Compound & System & Method & Q$_{Bader}$(Ga), mean [e] & Q$_{Bader}$(Sc), mean [e] & Q$_{Bader}$(N), mean [e] \\
\hline
rock salt GaN with Sc on 20.8% of the cation sites & stress-free, one quasi-random Ga38Sc10N48 cell & r²SCAN+rVV10 & 1.72 & 1.93 & -1.77 \\